Simulation summary

According to PET-MAD-S 1.6 (machine-learned potential), a neutral W-on-Ti antisite (site 1 of 2) in WTi3O8 (P2/m) (24-atom cell, from the pure elements) (remark: doubtful: the cells may differ in a second way, such as a distortion that only some of them made, so their differences needn't come from the stated change) has a ΔEf of 3.55 eV.

At the r2SCAN meta-GGA level, a neutral missing In atom in Mg4In2N (I4_1/amd, #141) (28-atom cell, from the pure elements) shows a ΔEf of 1.43 eV.

According to HSE06 hybrid DFT, a neutral missing Ga atom (site 3 of 4) in InGa4As4Sb (Cm, #8) (30-atom cell, from the pure elements) (remark: doubtful: it includes the strain energy of another functional's geometry) has a ΔEf of 4.02 eV.

According to rSCAN, a neutral missing Rh atom in ScRhGa5 (P4/mmm, #123) (28-atom cell, from the pure elements) (remark: doubtful: it includes the strain energy of another functional's geometry) has a ΔEf of 2.47 eV.

According to GGA-PBEsol, a neutral Pb interstitial in Pb2SeTe (Pmmn) (32-atom cell, from the pure elements) has a ΔEf of 1.97 eV.

At the GGA-PBEsol level, neutral antisite Ca on the Ge sublattice in Ca2GeP2 (Cmc2_1, #36) (30-atom cell, from the pure elements) shows a ΔEf of -0.58 eV.

According to GGA-PBEsol, a neutral missing Ba atom (16-fold site) in Ba4SrGaAl5 (P-6m2, #187) (44-atom cell, from the pure elements) has a ΔEf of 1.62 eV.

According to HSE06 hybrid DFT, a neutral Ga interstitial in Ga4NAs3 (Amm2) (32-atom cell, from the pure elements) (remark: doubtful: it includes the strain energy of another functional's geometry) has a ΔEf of 0.59 eV.

According to DFT-LDA, a neutral missing Zn atom (site 1 of 3) in CdHg3Zn4Te8 (Pmm2, #25) (32-atom cell, from the pure elements) (remark: doubtful: it includes the strain energy of another functional's geometry) has a ΔEf of 1.83 eV.

According to GGA-PBEsol, a neutral P vacancy (site 6 of 6) in In7AlP6As2 (R3m) (48-atom cell, from the pure elements) (remark: doubtful) has a ΔEf of 2.27 eV.

According to AM05, a neutral missing Ni atom (12-fold site) in Ni2Si (Pmmn, #59) (36-atom cell, Si-rich) (remark: doubtful: it includes the strain energy of another functional's geometry) has a ΔEf of 0.37 eV.

At the SevenNet-l3i5 (machine-learned potential) level, neutral antisite Fe on the Pt sublattice in Fe3PtPd2 (Pmmm, #47) (36-atom cell, from the pure elements) shows a ΔEf of 1.18 eV.